Within optB88-vdW//rev-vdW-DF2, the reaction CH3OH* → CH2OH* + H* on Ru(0001) precovered with 1.3 PhEt per nm² (1.59 nm² cell, PhEt: ethylbenzene) (remark: the same calculation in rev-vdW-DF2 missed its lab check on clean surfaces' barriers; the clean surface's cell may differ in width) is found to have a ΔEa,app (covered − clean), with gas-phase reference states of 0.21 eV.